| formula | symmetry | method | remark | result |
|---|---|---|---|---|
| AgScS2 | P-42_1m | vdW-DF-C09 | doubtful: it includes the strain energy of another functional's geometry | formation energy per atom -1.48 eV atom⁻¹ |
| Al3As2Sb | P3m1 | PBEsol | - | bulk modulus K 64 GPa |